Simulation summary

Formula & Space group & Functional & Bulk modulus [GPa] \\
\hline
K₃Cs₃TeS₂Se₃ & No. 146 & DFT (PBEsol) & 15 \\